Task: estimate the HSE06-D3(BJ)//r2SCAN+rVV10 result for the reaction SiCl4(g) → SiCl3* + Cl* (dissociative adsorption) at neighbouring atoms of two dimers in one row (bare Si and bare Si) on otherwise H-covered Si(001) with a (2×1) reconstruction (2.36 nm² cell) (remark: not checked against measurements).
Answer: E<sub>ads</sub> of the unreacted molecule (negative = bound) -0.56 eV and E(product) − E(separated reactants) -2.91 eV

Q: What does rev-vdW-DF2//r2SCAN+rVV10 give for the etch step ClF3(g) → ClF (near the surface, with no covalent bond to it) + F (on 1 As) + F (on 1 In) (ClF3 breaking its Cl-F bond) on clean (110) facet of In<sub>0.5</sub>Ga<sub>0.5</sub>As (1.46 nm² cell) (remark: not checked against measurements; the alloy is an ordered stand-in)?
A: The adsorption energy ΔE<sub>ads</sub> of the unreacted species (more negative = more strongly bound) is -0.16 eV.

Task: estimate the RPBE//r2SCAN+rVV10 result for the reaction SiCl4 → SiCl3* + Cl* (dissociative adsorption) on pristine Co(0001) surface (0.84 nm² cell) (remark: not checked against measurements).
Answer: E<sub>ads</sub> of the unreacted molecule (negative = bound) 0.43 eV and energy of the product at the best site found, relative to the separated reactants -0.57 eV

Q: What does rev-vdW-DF2//r2SCAN+rVV10 give for the reaction H(g) + SiH2Cl* → SiH2* + HCl(g) (abstraction by a radical) at a surface Si atom on otherwise H-covered 3C-SiC(001)-2×1 (a neighbouring Si bears H, 1.52 nm² cell) (remark: not checked against measurements)?
A: The E<sub>ads</sub> of the unreacted molecule (negative = bound) is -0.09 eV, the reaction energy ΔE, separated reactants → separated products is -0.07 eV, the energy of the adsorbed products relative to the separated reactants, before desorption is -0.19 eV and the energy of desorption of the gaseous product is 0.12 eV.

Task: estimate the HSE06-D3(BJ)//r2SCAN+rVV10 with a CCSD(T) cluster correction result for the reaction N-SiH2(NEt2)* + NH2 → N-SiH(NH2)(NEt2)* + H (ligand's substitution by a radical; following N-H* + SiH2(NEt2)2 → N-SiH2(NEt2)* + HNEt2; the grafted Si is bonded to one NH of the surface) on β-Si<sub>3</sub>N<sub>4</sub> (0001) surface with NH<sub>2</sub> and NH densities of 6.0 and 6.0 nm⁻², respectively (1.50 nm² cell) (remark: not checked against measurements; an electron probably moves on adsorption; the surface has already gained unpaired spins).
Answer: E<sub>ads</sub> of the unreacted molecule (negative = bound) -0.39 eV

Q: What does ωB97M-V//r2SCAN+rVV10 give for the reaction O-H* + AlCl3 → O-AlCl2* + HCl (first ligand exchange) on hydroxylated wurtzite-structure ZnO(10-10) slab with 3.0 on-top OH, 3.0 bridging OH and 3.0 H<sub>2</sub>O per nm² (1.34 nm² cell) (remark: not checked against measurements; other bonds change too)?
A: The E<sub>ads</sub> of the unreacted molecule (negative = bound) is -2.73 eV, the reaction energy ΔE, separated reactants → separated products is -1.84 eV, the energy of the adsorbed products relative to the separated reactants, before desorption is -2.13 eV and the energy of desorption of the gaseous product is 0.28 eV.

Q: What does HSE06-D3(BJ)//r2SCAN+rVV10 give for the reaction O-H* + HfCl4 → O-HfCl3* + HCl (first ligand exchange) on hydroxylated m-HfO<sub>2</sub>(-111) with 2.3 terminal and 2.3 bridging OH groups per nm² (1.31 nm² cell) (remark: not checked against measurements; other bonds change too)?
A: The E<sub>ads</sub> of the unreacted molecule (negative = bound) is -3.21 eV.

Task: estimate the RPBE//r2SCAN+rVV10 result for the ligand transfer F* + SiBr4 → Br* + SiFBr3, which hands Br to a top Hf atom (originally bonded to 6 F) on HfF<sub>4</sub> in the amorphous phase (1.39 nm² cell) (remark: not checked against measurements; one site of one small amorphous model).
Answer: adsorption energy E<sub>ads</sub> prior to reaction, with negative values for exothermic adsorption 0.72 eV, overall reaction energy, separated reactants to separated products -0.08 eV, ΔE from separated reactants to adsorbed products, prior to desorption 0.68 eV and ΔE<sub>des</sub> of the gaseous product -0.75 eV

Q: What does rev-vdW-DF2//r2SCAN+rVV10 give for the reaction O-SiH2Me* + H2O → O-SiHMe(OH)* + H2 (co-reactant's ligand exchange; following O-H* + SiH3Me → O-SiH2Me* + H2; the grafted Si is bonded to one O of the surface) on α-cristobalite SiO2(101) with 4.9 single silanols per nm² (1.63 nm² cell) (remark: not checked against measurements)?
A: The binding energy of the reactant to the surface (negative if bound) is -0.65 eV, the overall reaction energy ΔE (isolated reactants → isolated products) is -1.35 eV, the reaction energy ΔE<sub>r</sub> before product desorption, referenced to the separated reactants is -1.42 eV and the volatile by-product desorption energy is 0.06 eV.

Q: What does r2SCAN+rVV10 give for the reaction O-SnCl3* + H2O → O-SnCl2(OH)* + HCl (co-reactant's ligand exchange; following O-H* + SnCl4 → O-SnCl3* + HCl; the grafted Sn is bonded to one O and two OH of the surface) on (010)-oriented β-Ga<sub>2</sub>O<sub>3</sub> with a hydroxylated surface, 5.8 terminal and 5.8 bridge-bonded OH per nm² (1.37 nm² cell) (remark: not checked against measurements)?
A: The E<sub>ads</sub> of the unreacted molecule (negative = bound) is -0.93 eV, the reaction energy ΔE, separated reactants → separated products is 0.56 eV and the E<sub>rxn</sub> at the most stable site found (separated products vs. separated reactants) is 0.32 eV.

Task: estimate the r2SCAN+rVV10 result for the reaction OH* + tBuOH → OtBu* + H2O (surface group's replacement) on OH-terminated anatase TiO<sub>2</sub>(001) with 4.7 terminal OH groups per nm² (1.28 nm² cell) (remark: not checked against measurements).
Answer: E<sub>ads</sub> of the unreacted molecule (negative = bound) -0.94 eV, reaction energy ΔE, separated reactants → separated products -0.39 eV, energy of the adsorbed products relative to the separated reactants, before desorption -0.78 eV and energy of desorption of the gaseous product 0.40 eV

Task: estimate the r2SCAN+rVV10 result for the etch step (*Ge)2(*GeH)GeBr + H2O(g) → (*Ge)2GeBr(OH) + *GeH2 (H2O breaking the Ge-Ge dimer bond) on Ge(100)-(2×1), with one H on each dimer atom (1.28 nm² cell) (remark: not checked against measurements).
Answer: adsorption energy ΔE<sub>ads</sub> of the unreacted species (more negative = more strongly bound) -0.30 eV and energy change on forming the product from the separated reactants -0.03 eV

Q: What does HSE06-D3(BJ)//r2SCAN+rVV10 give for the ligand transfer Cl* + Ga(CH3)3 → CH3* + GaCl(CH3)2, which hands CH3 to a top Mg atom (originally bonded to 5 Cl) on MgCl<sub>2</sub>(10-14) surface (1.56 nm² cell) (remark: not checked against measurements)?
A: The adsorption energy E<sub>ads</sub> prior to reaction, with negative values for exothermic adsorption is -0.87 eV and the overall reaction energy, separated reactants to separated products is 1.15 eV.

Q: What does rev-vdW-DF2//r2SCAN+rVV10 give for the ligand transfer F* + AlH(CH3)2 → H* + AlF(CH3)2, which hands H to a top Al atom (originally bonded to 2 O and 2 F) on fluorinated α-Al<sub>2</sub>O<sub>3</sub>(0001) with 10.2 F/nm² (1.37 nm² cell) (remark: not checked against measurements; the starting site has a lower form)?
A: The adsorption energy E<sub>ads</sub> prior to reaction, with negative values for exothermic adsorption is -1.64 eV, the overall reaction energy, separated reactants to separated products is -0.29 eV, the ΔE from separated reactants to adsorbed products, prior to desorption is -1.93 eV and the ΔE<sub>des</sub> of the gaseous product is 1.64 eV.

Q: What does rev-vdW-DF2//r2SCAN+rVV10 give for the reaction O-H* + AlEt3 → O-AlEt2* + C2H6 (first ligand exchange) on hydroxylated hexagonal La<sub>2</sub>O<sub>3</sub>(0001) with a surface OH concentration of 10.0 × 10¹⁴ cm⁻² (1.20 nm² cell) (remark: not checked against measurements)?
A: The E<sub>ads</sub> of the unreacted molecule (negative = bound) is -2.11 eV, the reaction energy ΔE, separated reactants → separated products is -3.17 eV, the E<sub>rxn</sub> at the most stable site found (separated products vs. separated reactants) is -3.24 eV, the energy of the adsorbed products relative to the separated reactants, before desorption is -3.44 eV and the energy of desorption of the gaseous product is 0.26 eV.

Q: What does RPBE//r2SCAN+rVV10 give for the reaction ZnEt2 → ZnEt* + Et* (dissociative adsorption) on bare Cu2O(111) (1.24 nm² cell) (remark: not checked against measurements; includes a rearrangement of the surface; the reference surface relaxed to a lower form)?
A: The binding energy of the reactant to the surface (negative if bound) is -0.15 eV.